Simulation summary

Q: What does r2SCAN meta-GGA give for 119Sn Mössbauer spectroscopy of Sn7CoLa3 (Amm2, orthorhombic)?
A: The mean isomer shift against CaSnO3 or SnO2 is 2.18 mm/s.

Q: What does r²SCAN+rVV10 give for C10H22N4O8 (P1, triclinic)?
A: The mean electron effective mass is 3.60 electron masses.